DFT results

* monoclinic Ba₄Au₂SbP (No. 10): DFT-PBEsol transverse speed of sound in a polycrystal 1.275 km/s, elastic Debye temperature 127.8 K